Computed values

Formula  Space group  Case  Theory  Remark  Result
MgCd₃Zn₂O₆  R3, #146  neutral vacant oxygen site (Va(O)) (site 4 of 4), 24-atom cell, from the pure elements  HSE  doubtful: it includes the strain energy of another functional's geometry  defect formation energy 2.58 eV
Rh₆CuAl₅  Cmmm, #65  (010)-oriented surface, 18.8 Å film  PET-MAD-S 1.6 (machine-learned potential)  -  surface energy 2.31 J/m2
ordered ScSe₀.₅S₀.₅  R3m, #160  -  r²SCAN  doubtful: the average over energy may be far from the value at the Fermi level itself, and can even change the other way  density of states within about 0.4 eV of the Fermi level 0.325 states/eV per atom
MgCd₃S₂Te₂  Cm, #8  (010)-oriented surface, 10.9 Å film  SCAN+rVV10  -  calculated smallest direct gap 1.990 eV
RhAuCu₁₄  Amm2, #38  neutral vacant copper site (Va(Cu)) (site 7 of 7), 48-atom cell  HISS  -  density of states within about 0.4 eV of the Fermi level 0.246 states/eV per atom
high-pressure delta-V₂O₅  -  molybdenum atom occupying a vanadium lattice site (Mo(V)), 1 in 12  GGA-PBEsol  doubtful  net spin moment of the cell 0.210 μB; largest spin moment on one atom 0.025 μB
Cu₆ZnCdSn₄O₁₂  I4mm, #107  -  rev-vdW-DF2  -  energy of formation -0.91 eV/atom
BaPt4B4  I4/m  (001) surface, 7.0 Å film  r2SCAN+SOC  doubtful: the cells may differ in a second way, such as a distortion that only some of them made, so their differences needn't come from the stated change  density of states within about 0.2 eV of the Fermi level 0.188 states/eV per atom
CsCuBr₃  I4/mmm, #139  (100)-oriented surface, 3.7 Å film  LDA  -  surface energy 0.39 J/m2
NiSiSe  Pca2₁, #29  (100)-oriented surface, 8.5 Å film  r2SCAN+rVV10  doubtful: the gap is so narrow that the bands may be crossed or inverted  calculated band gap 0.09 eV
Ni₅Sn  R32, #155  neutral tin-on-nickel antisite defect (Sn(Ni)) (next to 10 Ni and 2 Sn), 24-atom cell, Ni-rich  GGA-PBEsol  -  defect formation energy 0.68 eV
BaGa4O7  C2/c  neutral O vacancy (site 2 of 4), 24-atom cell, from the pure elements  GGA-PBEsol  -  defect formation energy 4.21 eV
IrAsTe  Pca2₁, #29  -  MACE-MPA-0+D3(BJ) (machine-learned potential)  -  shear modulus (Hill average) 80.73 GPa; Young's modulus (Hill average) 205.9 GPa; Poisson's ratio (Hill average) 0.276; longitudinal speed of sound in a polycrystal 4.848 km/s; transverse speed of sound in a polycrystal 2.698 km/s; elastic Debye temperature 331.2 K
ordered PtSe₁.₈Te₀.₂  P1, #1  -  HSE  -  density of states within about 0.4 eV of the Fermi level 0.186 states/eV per atom
Fe  P6/mmm, #191  (112̄0)-oriented surface, 3.8 Å film  PBEsol+SOC  -  net moment 2.59 μB/atom
Hf₂Zr₄Nb₂CN₇  Cm, #8  far pair  HISS  -  density of states within about 0.4 eV of the Fermi level 0.287 states/eV per atom
SnSi₆  C2/m, #12  -  HSE  -  calculated widest gap near the Fermi level 0.642 eV; calculated gap between filled and empty levels 0.642 eV
Ga₃BP₄  Amm2, #38  neutral native boron interstitial (Bᵢ), 32-atom cell  r²SCAN  -  largest shift of a host atom 0.782 Å
YbOBr  P4/nmm, #129  2D slab, 3 layers  rVV10  -  work function 6.93 eV
Mn₂SeSO₈  Amm2, #38  -  LDA  doubtful: it includes the strain energy of another functional's geometry  energy of formation -1.35 eV/atom
BaZn2Ga6  P4/mmm  -  PBEsol+D3(BJ)  doubtful  density of states within about 0.4 eV of the Fermi level 0.348 states/eV per atom
CsCaSbCl6  P312  (11-20) surface, 14.0 Å film  PBEsol+D3(BJ)  doubtful: it includes the strain energy of another functional's geometry  surface energy 0.34 J/m2
IrAl₂  Cmcm, #63  (001)-oriented surface, 17.8 Å film  GGA-PBEsol  -  surface energy 1.93 J/m2
ordered HgS₀.₅Te₀.₅  I4̄2d, #122  selenium atom occupying a sulfur lattice site (Se(S)), 1 in 8  PET-MAD-S 1.6 (machine-learned potential)  -  substitution energy -0.09 eV